Simulation summary

When Ti3NiIr2ZnAl2 in Amm2 is calculated with DFT-r2SCAN, the unscreened Drude plasma energy is 1.85 eV, the lowest principal unscreened plasma frequency is 1.56 eV, the lowest-energy plasmon is 15.27 eV, the solar absorptivity of the opaque material is 44 %, the visible light transmission (VLT) through a 10 nm film is 18 % and the hyperbolic bandwidth is 0.00 eV.

We ran r2SCAN+rVV10 on Y5FrS8 in No. 12 and found that its formation energy per atom is -2.3 eV per atom.